Simulation summary

Crystal  Case  Functional  Ir-centred 6s character of the orbital holding the additional electron in the structurally relaxed anion [%]  Ir-centred 5d character of the orbital holding the additional electron in the structurally relaxed anion [%]  N-centred 2s character of the orbital holding the additional electron in the structurally relaxed anion [%]  N-centred 2p character of the orbital holding the additional electron in the structurally relaxed anion [%]  O-centred 2p character of the orbital holding the additional electron in the structurally relaxed anion [%]  Fraction of the excess-electron orbital not spanned by the occupied free-atom shells at the anion equilibrium geometry [%]
gaseous Ir(NO)  name: nitrosyliridium  ωB97M-V//ωB97X-D3(BJ)  39  18  9  6  4  24